Computed values

| Formula | Symmetry | System | Functional | Result |
|---|---|---|---|---|
| Ni₂Cu | Cmcm | - | r2SCAN + SOC | magnetocrystalline anisotropy constant 0.28 MJ/m³; E_MCA 0.028 meV per magnetic atom; magnetocrystalline anisotropy field μ₀H_A 1.7 T; hardness parameter κ 1.43; upper limit of the energy product 34 kJ/m³ |
| Ca₂CoIrO₆ | P1̄ | iridium-193 Mössbauer spectra | r2SCAN | electric quadrupole splitting at the iridium nucleus 0.51 mm/s; EFG tensor eigenvalue V_zz for Ir 2.96 ×10²¹ V/m²; iridium electric field gradient (EFG) asymmetry parameter 0.85 |
| Mn3FeN | Pm-3m | - | r2SCAN + SOC | orbital moment μ_L of Mn for spins parallel to the c axis 0.007 Bohr magnetons; orbital moment μ_L of Fe for spins parallel to the c axis 0.062 Bohr magnetons; orbital magnetic moment of manganese with spins along the a axis 0.007 Bohr magnetons; orbital magnetic moment of iron with spins along the a axis 0.052 Bohr magnetons |
| Mn₃SiN | Cmcm | - | r2SCAN + SOC | m_orb(N) for M ∥ [1 −0.30 0] -0.004 Bohr magnetons |